Simulation summary

| compound | space group | method | result |
|---|---|---|---|
| Zn3IrLa3 | C2/m | DFT-r2SCAN | electrons per atom (filled shells, La 5d) 2.5; band centre from the Fermi level (filled shells, La 5d) -1.80 eV; electrons per atom (filled shells, La 4f) 0.2; band centre from the Fermi level (filled shells, La 4f) -1.45 eV; electrons per atom (filled shells, Ir 5d) 8.2; band centre from the Fermi level (filled shells, Ir 5d) -2.56 eV |
| Y5InSi2 | I4/mcm | DFT-r2SCAN | electrons per atom (filled shells, Y 4d) 2.0; band centre from the Fermi level (filled shells, Y 4d) -1.87 eV; electrons per atom (filled shells, In 5s) 1.2; band centre from the Fermi level (filled shells, In 5s) -5.79 eV; electrons per atom (filled shells, In 5p) 2.8; band centre from the Fermi level (filled shells, In 5p) -1.51 eV |
| C10H10FNO3S | P-1 | r2SCAN+rVV10 | electrons per atom (filled shells, C 2p) 2.7; band centre from the valence band top (filled shells, C 2p) -5.32 eV; electrons per atom (filled shells, H 1s) 0.6; band centre from the valence band top (filled shells, H 1s) -5.79 eV; electrons per atom (filled shells, O 2p) 4.7; band centre from the valence band top (filled shells, O 2p) -3.59 eV |
| Ru2OF5 | P3121 | DFT-r2SCAN | electrons per atom (filled shells, Ru 4d) 5.9; band centre from the valence band top (filled shells, Ru 4d) -2.86 eV; electrons per atom (filled shells, O 2p) 4.5; band centre from the valence band top (filled shells, O 2p) -5.52 eV; electrons per atom (filled shells, F 2p) 5.5; band centre from the valence band top (filled shells, F 2p) -5.61 eV |
| Al2Ni7Ca3 | R-3m | DFT-r2SCAN | electrons per atom (filled shells, Ni 3d) 9.0; band centre from the Fermi level (filled shells, Ni 3d) -1.73 eV; electrons per atom (filled shells, Al 3p) 2.5; band centre from the Fermi level (filled shells, Al 3p) -3.50 eV |
| SbAt3Cl8 | P-1 | r2SCAN+rVV10 | electrons per atom (filled shells, Sb 5s) 1.3; band centre from the valence band top (filled shells, Sb 5s) -11.43 eV; electrons per atom (filled shells, Sb 5p) 2.2; electrons per atom (filled shells, At 6p) 4.5; band centre from the valence band top (filled shells, At 6p) -2.10 eV; electrons per atom (filled shells, Cl 3p) 5.4 |
| ScHfZr2 | R3m | DFT-r2SCAN | electrons per atom (filled shells, Sc 3d) 1.8; band centre from the Fermi level (filled shells, Sc 3d) -1.05 eV; electrons per atom (filled shells, Hf 5d) 3.0; band centre from the Fermi level (filled shells, Hf 5d) -1.52 eV; electrons per atom (filled shells, Zr 4d) 3.1; band centre from the Fermi level (filled shells, Zr 4d) -1.34 eV |
| Eu4NaS5 | I4/m | r2SCAN+rVV10 | electrons per atom (filled shells, Eu 5d) 1.5; electrons per atom (filled shells, Eu 4f) 6.7; band centre from the Fermi level (filled shells, Eu 4f) -0.32 eV; electrons per atom (filled shells, S 3p) 4.7; band centre from the Fermi level (filled shells, S 3p) -3.19 eV |
| C6H8BrN3O2 | P21/c | r2SCAN+rVV10 | electrons per atom (filled shells, C 2p) 2.8; band centre from the valence band top (filled shells, C 2p) -5.06 eV; electrons per atom (filled shells, H 1s) 0.7; band centre from the valence band top (filled shells, H 1s) -5.42 eV; electrons per atom (filled shells, O 2p) 4.4; band centre from the valence band top (filled shells, O 2p) -3.27 eV |
| KPuVO5 | C2/c | r2SCAN+U | electrons per atom (filled shells, K 3p) 6.0; band centre from the valence band top (filled shells, K 3p) -12.42 eV; electrons per atom (filled shells, Pu 6d) 1.3; band centre from the valence band top (filled shells, Pu 6d) -3.88 eV; electrons per atom (filled shells, Pu 5f) 4.8; band centre from the valence band top (filled shells, Pu 5f) -1.37 eV |
| ScAgBaTe3 | P21/m | r2SCAN+rVV10 | electrons per atom (filled shells, Te 5s) 1.8; band centre from the valence band top (filled shells, Te 5s) -10.92 eV; electrons per atom (filled shells, Te 5p) 4.9; band centre from the valence band top (filled shells, Te 5p) -2.43 eV |
| AlAu2AgTe4 | I-42m | r2SCAN+rVV10 | electrons per atom (filled shells, Ag 4d) 9.8; band centre from the Fermi level (filled shells, Ag 4d) -4.27 eV; electrons per atom (filled shells, Au 5d) 9.7; band centre from the Fermi level (filled shells, Au 5d) -4.14 eV; electrons per atom (filled shells, Al 3p) 1.9; electrons per atom (filled shells, Te 5s) 1.8 |